| Formula | Symmetry | System | Method | Result | observed |
|---|---|---|---|---|---|
| orthorhombic WMo2NiB3 (tungsten molybdenum nickel boride) | Cmcm | - | r2SCAN | bulk modulus B0 329 GPa | - |
| pyrite-type ZnSe2 | - | (210)-oriented surface | r2SCAN | specific surface energy 0.26 J m-2 | - |
| monoclinic LaBi3Te6 (lanthanum bismuth telluride) | P21/m | - | r²SCAN+rVV10 | largest eigenvalue of κ_lat (r2SCAN, phonon BTE, T = 300 K) 1.23 W/m·K | - |
| tetragonal ZrNi2Si2 (zirconium nickel silicide) | I4/mmm | (105)-oriented surface, no spin | r2SCAN | specific surface energy 2.09 J m-2 | - |
| Sc2(SO4)3 | R-3c | - | r2SCAN | density ρ 2.49 g/cc; formation energy ΔEcp relative to the most competing phases -324 meV per atom; cohesive energy Ec 5.25 eV atom⁻¹ | Sc2(SO4)3 (R-3): density 2.579 g/cm³ |
| orthorhombic In2TiO5 (indium titanium oxide) | Pnma | temperature: 300, grain: 20, mass of: In, mass: 45.0 | Boltzmann equation in r²SCAN, with In's mass set to 45 | orientation-averaged phonon thermal conductivity at 300 K from the Boltzmann transport equation using r²SCAN and a modified mass for one element 6.08 W/m·K; lattice thermal conductivity along the most conductive direction at 300 K (BTE, r2SCAN, atomic mass of one element changed) 7.18 W/m·K; minimum over directions of the lattice thermal conductivity κl at 300 K from r2SCAN Boltzmann transport with mass substitution on one element 5.38 W/m·K; lattice thermal conductivity anisotropy κ_max/κ_min at 300 K with one element's mass changed (BTE, r2SCAN) 1.33; r2SCAN BTE isotope-pure κph at T = 300 K, averaged over directions, with one element assigned a different mass 6.10 W/m·K; average frequency-normalised phonon broadening at 300 K from Boltzmann transport in r2SCAN with a modified mass for one element 3.22 % | - |
| rhombohedral LaYO3 (lanthanum yttrium oxide) | R3c | - | r2SCAN | bulk modulus B0 124 GPa | - |
| orthorhombic CaTi2SnO6 (calcium titanium tin oxide) | Pmn21 | - | r2SCAN | E_form -2.91 eV atom⁻¹ | - |